## Ge, Te on a lattice site, neutral charge state
r2SCAN results
remark: sensitive to a small gap between the defect's levels
Te–Ge bond-stretching stiffness for each of the 4 Ge atoms closest to Te: 3.4 eV/Å²